Calculated properties

## Al-doped m-ZrO2 (P21/c, 6.25% cation substitution, 1.56% of O sites vacant for charge compensation, dopants filling successive cation planes normal to the polar-phase c axis), stress-free, Zr30Al2O63 cell
r2SCAN+rVV10 results
direction-averaged clamped-strain static permittivity: 19.4
smallest principal component of the clamped static dielectric tensor: 16.5
intermediate principal low-frequency dielectric constant at constant strain, ionic plus electronic: 19.9
largest principal static dielectric constant at fixed strain: 21.8

## Ca,Nb-codoped polar orthorhombic ZrO2 (Pca2₁) with 6.25% Ca and 12.5% Nb on the cation sites, stress-free, one quasi-random Zr26Nb4Ca2O64 cell, uniform polarization reversal with oxygen crossing the cation planes, through Pbcm
r2SCAN+rVV10 results
remark: not checked against measurements
ΔE_sw (switching barrier): 122.1 meV per formula unit
energy of the switched state referenced to the as-built state, dopants staying on the same sites: 3.6 meV per formula unit
spontaneous polarization P_s (half the switched charge along c): 68.3 μC/cm²

## amorphous InGaZnO4 with 6.9 OH/nm², band of the Al-O stretch of OH bonded to Al and In (2 modes per cell) at the reacting site before the step O-H* + O-AlMe2* → (O)2AlMe* + CH4 (earlier: AlMe3 monomer binds at O-H and loses Me as CH4), 1.2 nm² cell
rev-vdW-DF2 results
remark: not checked against measurements; one small patch, and a learned potential made the glass
IR intensity per cell from the dynamic dipole normal to the surface: 12 km/mol

## monoclinic HfO2 in P21/c, W on Hf's site next to a vacancy of O, charge +1, spin 1/2, on the O site with 4 Hf at a mean 2.20 Å, about C1 symmetry, nucleus: W with 6 O at 1.94 to 2.21 Å, part of the defect and with the most spin
PBEsol on HSE06 geometries results
remark: transition-metal guests' couplings missed their lab check; much of the isotropic part may be the PAW potential's error; the PAW potential made test molecules' isotropic parts too large; the orbital term is left out, and may be large; the isotropic part lacks core polarization
¹⁸³W Fermi contact coupling a_iso: -92.3 MHz

## oxygen vacancy near the a-ZrO2/a-SiO2 interface, 1.4 Å into the amorphous SiO2 from interface 2, at a site bonded to 2 Si + 1 Zr
r²SCAN results
remark: one site in one model; shallow levels aren't counted
preferred charge state for a Fermi level at the valence band top of amorphous ZrO2: 2 e
stable defect charge for the Fermi level at the bottom of the conduction band of amorphous ZrO2: 0.00 e

## amorphous In-Ga mixed oxide with a molar In-to-Ga ratio of 1:2, O atom (bonded to 1 In and 2 Ga; to 1 In and 3 Ga without the defect; 2.04 Å from the defect) at an O vacancy (charge +2; the missing O was bonded to 2 In and 1 Ga; nearest metals Ga at 2.2 Å, In at 2.5 Å, Ga at 2.5 Å, In at 2.9 Å and In at 3.5 Å)
LAK on r2SCAN geometries results
remark: such values missed their lab check; a learned potential made the glass
¹⁷O quadrupolar coupling constant C_Q: 4.25 MHz

## H interstitial in amorphous In-Si-O (In:Si = 14:1), 152-atom sample no. 1
r²SCAN results
remark: a learned potential made the glass; the activation energy is too high, to judge by measurements on In-Ga-Zn oxides
long-range diffusion barrier relative to the most stable site, q = +1: 1.29 eV

## Q³ α-cristobalite SiO2(101) surface (4.9 SiOH nm⁻²), band of the O-O stretch of OH bonded to Hf and O (one mode per cell) at the reacting site after the step O-HfCl3* + H2O2 → O-HfCl2(OOH)* + HCl (earlier: HfCl4 binds at O-H and loses Cl as HCl), 1.6 nm² cell
r2SCAN+rVV10 results
remark: such values missed their lab check in r2SCAN+rVV10; the product may have lower forms
harmonic vibrational frequency: 886 cm^-1
harmonic frequency with H replaced by D: 885 cm^-1

## the gas-phase ligand exchange CrO2Cl2 + SiH2I2 → CrO2ClI + SiH2ClI
ωB97X-D3(BJ) results
first reactant's reacting Cr–Cl bond length: 2.11 Å
BO_Mayer(Cr–Cl) of the reacting bond in reactant 1: 1.05
Hirshfeld stockholder charge of the first reactant's chromium atom: 0.70 e
internuclear distance of the reacting Si–I bond in the second reactant: 2.41 Å
BO_Mayer(Si–I) of the reacting bond in reactant 2: 1.18
q(Si) (Hirshfeld, second reactant): 0.24 e

## clean Ru(0001), band of the antisymmetric C-H stretch of CH3 bonded to Pt (6 modes per cell) at the reacting site after the step Pt(MeCp)Me3 → C9H15Pt* + H* (Pt(MeCp)Me3 dissociates at a C-H bond of the ring's methyl), 1.0 nm² cell
r2SCAN+rVV10 results
remark: not checked against measurements; the product may have lower forms
IR intensity per cell from the dynamic dipole normal to the surface: 42 km/mol

## gaseous As(vinyl), name: vinylarsenic
binary-encounter-Bethe (BEB) theory on G0W0 levels//ωB97X-D3(BJ) results
remark: not checked against measurements
Maxwellian electron-impact ionization rate coefficient at T_e = 2 eV: 5.4e-16 m³/s
Maxwellian electron-impact ionization rate coefficient at T_e = 3 eV: 3.5e-15 m³/s
Maxwellian electron-impact ionization rate coefficient at T_e = 5 eV: 1.8e-14 m³/s
Maxwellian electron-impact ionization rate coefficient at T_e = 10 eV: 8e-14 m³/s

## (111) facet of MgO, hydroxylated to 13.1 bridging OH per nm², intact adsorbed BCl3, coverage 1.09 per nm²
r2SCAN on r2SCAN+rVV10 geometries results
remark: a bond of the surface opens
E_vac(with adsorbate) − E_vac(without adsorbate): 2.86 eV